When the reaction Ru(dmbd)(CO)3 → RuC9H10O3(NH2)* (in which the surface's Si-N bond parts, with what it took from the surface in brackets; Ru(dmbd)(CO)3 = tricarbonyl(2,3-dimethylbutadiene)ruthenium) at a full inhibitor layer of acetic acid (bound by AcOH + NH2* → C2H3O2* + NH3; 4.3 per nm²), less one molecule per cell, on a-Si3N4 with 4.3 NH2/nm² and 4.3 NH/nm² (A = 1.16 nm² per cell) is calculated with HSE06-D3(BJ)//r²SCAN+rVV10 (remark: not checked against measurements; its edge-sharing tetrahedra may be unusually reactive; one patch of a glass that a learned potential made; the slab has a lower form), the ΔEr for forming the adsorbed products from the non-interacting reactants is -0.65 eV. We ran HSE06 on r²SCAN geometries on an In atom (bonded to 5 O; to 6 O without the defect; 2.17 Å from the defect) at an O vacancy (charge 0; the missing O was bonded to 4 In; nearest metals In at 1.9 Å, In at 2.1 Å, In at 2.2 Å, In at 2.6 Å and In at 3.6 Å) in amorphous In-Ga-O with In:Ga = 2:1 (remark: such values missed their lab check, which had only other elements; a learned potential made the glass; it may ionize in a larger cell) and found that its ¹¹⁵In quadrupole coupling C_Q (eQV_zz/h) is 278 MHz. When an F atom (bonded to Mo; 3.0 Å above the adsorbate-free surface's top heavy atom) of intact adsorbed MoF6 on clean NiSi(010) slab (Miller indices referred to the Pnma cell with b shortest) (surface concentration Γ = 0.89 nm⁻²) is calculated with r²SCAN on r²SCAN+rVV10 geometries (remark: the thin slab distorts; the surface is metastable, as it has a lower form; partly dissociated, with a bond stretched by over 18%; at best metastable, as a reacted form is lower), the ground-state partial charge on F from Bader analysis is -0.62 e, the atoms-in-molecules (AIM) charge on F with the core vacancy present and its charge counted is 0.02 e and the ΔN_Bader of the adsorbate (core-hole state minus ground state, overestimates charge transfer) is 0.74. We ran PBEsol ΔSCF on r²SCAN+rVV10 geometries on an S atom (bonded to 2 Ni and 2 Al of the surface) of reacted SF4 (split into S (on Al and Ni), 2 × F (on Al and Ni) and 2 × F (on Al)) on clean (110) surface of NiAl (surface concentration Γ = 1.08 nm⁻²) (remark: its lab check passed, but had no case like this; other products may be lower) and found that its EB(S 2p3/2) (EF = 0, calibrated to one experimental line) is 161.56 eV. We ran r2SCAN meta-GGA on Ti on Au's site at the intrinsic stacking fault on (111) in Au (space group Fm-3m) (remark: not checked against measurements) and found that its ΔE_seg (site adjacent to the fault plane, nearest position, negative = segregation favored) is 0.083 eV and its E_seg at the most stable site near the fault, negative for binding is 0.010 eV. We ran LAK on r²SCAN geometries on an In atom (bonded to 6 O; 2.70 Å from the defect) at interstitial H (charge +1; as a hydroxyl; nearest metals Zn at 2.3 Å, Zn at 2.5 Å, In at 2.7 Å, Ga at 2.9 Å and Ga at 3.0 Å) in In-Ga-Zn oxide (amorphous, 2:2:1 metal atomic ratio) (remark: such values missed their lab check, which had only other elements; a learned potential made the glass; includes a lasting rearrangement of the glass) and found that its ¹¹⁵In quadrupole coupling C_Q (eQV_zz/h) is -108 MHz. We ran PBE0-D3(BJ)//ωB97X-D3(BJ) on the gas-phase electron-impact dissociative ionization e + PdF4 → PdF3⁺ + F + 2e (remark: not checked against measurements; a ground state's spin is unsure) and found that its thermochemical threshold at 0 K is 14.15 eV. When the etch step (*Si)3SiH + HCl(g) → (*Si)3SiCl + H2(g) (HCl replacing H) on Si(111) capped by a monolayer of H, one on each topmost Si (surface area of 1.15 nm² per cell) is calculated with HSE06-D3(BJ)//r²SCAN+rVV10 (remark: not checked against measurements), the adsorption energy before reaction (negative if bound) is -0.17 eV, the reaction energy ΔE = E(separated products) − E(separated reactants) is -0.85 eV, the energy change from the separated reactants to the products as adsorbed, desorption not included is -0.90 eV and the energy of the desorbed gaseous product relative to its adsorbed state is 0.05 eV. When a single Co adatom on Cu(111) with Si in a quarter of its top layer is calculated with r²SCAN+rVV10 (remark: not checked against measurements; the added element's arrangement is assumed), the lowest hopping diffusion barrier is 0.290 eV. When a single Rh adatom at a B step (with a triangular microfacet), with Ag in every second site of its edge, of Rh(111) is calculated with r²SCAN+rVV10 (remark: the adatom is metastable, as it's lower once it enters or rearranges the surface; the slab's magnetism may be an artefact; the added element's arrangement is assumed), the adatom energy at the step bottom relative to the terrace is -0.832 eV. When an O atom (bonded to 3 Ga and 1 Zn at 1.86 to 2.17 Å) in am-InGaZnO4 (undefected host, quenched structure no. 7) is calculated with HSE06 on r²SCAN geometries (remark: such values missed their lab check; a learned potential made the glass; the sign means little, as η is near 1), the ¹⁷O NMR quadrupolar coupling parameter C_Q is 4.00 MHz. When cleavage of the Ti–O bond by the oxygen atom of NH2OH in a Ti(OH)3-OTi(OH)3 cluster representing TiO2 in water (3 extra explicit H2O, [etchant] = 1 M, direct route, no adduct) is calculated with r²SCAN-D4/SMD//B3LYP-D4 (remark: this method missed its lab check; includes the metal's uptake of water; the metal may hold too few waters; forms with a further bridge, which can be much lower, were left out), the relative Gibbs energy of the pre-reactive complex (25 °C, separated reactants as zero) is -10.8 kJ mol⁻¹ and the ΔGPC relative to isolated reactants (T = 25 °C) is 26.3 kJ mol⁻¹. When the gas-phase reaction Pd(CO)3 → Pd(CO)2 + CO is calculated with CCSD(T)//PBE0-D3(BJ) (remark: not checked against measurements), the bond dissociation enthalpy (BDE) at 298 K is 64.7 kJ mol⁻¹. We ran HSE06 hybrid DFT on a C interstitial in baddeleyite-type HfO2 (spin magnetic moments of 0 and 1 μB in charge states 0 and -1, respectively, metastable in charge state -1) (remark: one charge is never the lowest (negative U)) and found that its ΔQ in the one-dimensional configuration coordinate diagram (0/-1) is 4.30 amu^½ Å and its largest atomic displacement between the 0 and -1 charge states is 0.44 Å. We ran HSE06 hybrid DFT on interstitial N in rhombohedral YOF (space group R-3m) (remark: a lower state may be missing; a further charge may be stable; the carriers may be the host's own; a charge may not be stable; this method missed its lab check) and found that its upper limit of the stable charge-state range is 3 e. When the reaction Si-O + H2O → Si-OH + H-O of one molecule with one Si-O bond in amorphous CaMgSi2O6 (at one 1.91 Å bond picked for a low product, with the attacked Si bonded to 5 O, and the leaving O to 2 Si and 1 Mg at angles of 93° and 138° to the bond) is calculated with PBE0-D3(BJ) on r²SCAN+rVV10 geometries (remark: barely checked against measurements; a learned potential made the glass; other bonds change too; probably about 0.2 eV too low, to judge by coupled cluster on molecules; the search is unsure in glasses with a metal; the highest of 2 saddles; includes the molecule's move from another atom, where it may react more easily), the activation energy Ea from the lowest-energy pre-reaction state at the bond is 1.04 eV.